| Formula | Symmetry | Method | Average distance from Se to its 4 nearest neighbors [Å] |
|---|---|---|---|
| triclinic Na2CdSnSeS3 | P1 | DFT (r2SCAN) | 2.744 |